First-principles data

| compound | case | functional | remark | change in adsorption energy relative to the clean surface (positive = weaker binding) [eV] |
|---|---|---|---|---|
| CH3OH/Ru(0001) precovered with hfac at a density of 1.3 nm⁻² | 1.59 nm² cell, hfac: hexafluoroacetylacetonate | r2SCAN+rVV10//rev-vdW-DF2 | the same calculation in rev-vdW-DF2 missed its lab check on clean surfaces; the clean surface's cell may differ in width | -0.43 |
| Rh(acac)(cod) adsorbed on Rh(111) precovered with 15.9 Zn per nm² | 1.57 nm² cell, acac: acetylacetonate, cod: 1,5-cyclooctadiene | rev-vdW-DF2 | this method missed its lab check on clean surfaces; it binds differently on the clean surface | 1.86 |